Computed values

Zr3NbCu8Si8 in P4/mmm / r²SCAN / enthalpy of formation: -0.41 eV atom⁻¹
orthorhombic La<sub>2</sub>Au in Pnma / r²SCAN / enthalpy of formation: -0.63 eV atom⁻¹
(0001) rhombohedral Al<sub>8</sub>C<sub>3</sub>N<sub>4</sub> surface in R-3m / r²SCAN / E<sub>vac</sub> − E<sub>F</sub>: 3.70 eV
orthorhombic Ba<sub>6</sub>La<sub>3</sub>Cu<sub>6</sub>Ta<sub>3</sub>O<sub>25</sub> in Cmmm, neutral vacancy on the O sublattice (VO) / r2SCAN+U / vacancy-induced change in total magnetic moment: 0.00 Bohr magnetons